compound; symmetry; case; functional; remark; maximum host-atom displacement [Å]
chromium sesquiselenide (Cr2Se3); R-3; neutral oxygen at an interstitial site, 30 atoms/cell; GGA-PBEsol; -; 0.739
WMoTe4; Pmma; neutral Te interstitial, 24-atom cell; rev-vdW-DF2; -; 0.414
ordered Sn0.25Ge0.25Si0.5O2; Immm; neutral oxygen vacancy defect (next to 2 Si), 36 atoms/cell; r²SCAN; -; 0.816
ordered Sn0.125Ge0.25Si0.625; R3m; neutral silicon interstitial, 32 atoms/cell; GGA-PBE; -; 0.115
TaSiC2; R3m; neutral hydrogen at an interstitial site, 28 atoms/cell; r²SCAN; -; 0.270
Pb3ZrTi2O9; Cmm2; neutral titanium vacancy defect, 30 atoms/cell; GGA-PBE; -; 1.098
ordered PtGe0.5Si0.5; Pm; neutral silicon interstitial, 32 atoms/cell; r²SCAN; -; 1.567
manganese monoselenide (MnSe); R-3m; neutral hydrogen at an interstitial site, 28 atoms/cell; GGA-PBEsol; -; 0.473
GaAl2PAs2; Pm; neutral hydrogen at an interstitial site, 24 atoms/cell; GGA-PBE; -; 0.532
L12 PtNi3; -; neutral carbon at an interstitial site, 32 atoms/cell; GGA-PBE; -; 0.052
ordered Mg0.75Zn0.25S; Pm-3m; neutral zinc interstitial, 32 atoms/cell; GGA-PBEsol; -; 1.082
Sc2InN3; P-3m1; neutral F interstitial, 36-atom cell; GGA-PBEsol; -; 0.542
willemite-II trisilicon tetranitride; I-43d; neutral nitrogen interstitial, 28 atoms/cell; GGA-PBEsol; -; 0.913
γ-anhydrous calcium sulfate; P6_222; neutral sulfur interstitial, 36 atoms/cell; GGA-PBEsol; -; 4.318
ordered WS1.5Se0.5; P3m1; neutral oxygen at an interstitial site, 24 atoms/cell; PBE+D3(BJ); -; 1.414
tetragonal tungsten silicide; I4/mmm; neutral hydrogen at an interstitial site, 27 atoms/cell; GGA-PBE; -; 0.152
Hf5CN4; R-3m; neutral boron at an interstitial site, 30 atoms/cell; GGA-PBE; -; 1.476
GeSi2N4; Cc; neutral N interstitial, 28-atom cell; GGA-PBEsol; -; 0.709
ordered Hf0.25Zr0.75O2; Amm2; neutral oxygen vacancy defect (site 4 of 6), 24 atoms/cell; r²SCAN; -; 0.088
elemental silicon (Si); R-3m; neutral oxygen at an interstitial site, biaxially strained by -2% in the (111) plane, cell of 32 atoms; GGA-PBEsol; -; 0.415
Al6P5N; P31m; neutral aluminum vacancy defect (site 1 of 3), 36 atoms/cell; GGA-PBE; -; 1.634
Sr2Pb2O3S; Fmm2; neutral oxygen vacancy defect (site 1 of 2), 32 atoms/cell; rev-vdW-DF2; doubtful; 0.632
K2Sb2HfS6; P-3; neutral sulfur interstitial, 33 atoms/cell; GGA-PBEsol; -; 0.430
ordered In0.5Ga0.5S0.75Se0.25; P3m1; neutral sulfur interstitial, 32 atoms/cell; PBE+D3(BJ); -; 1.078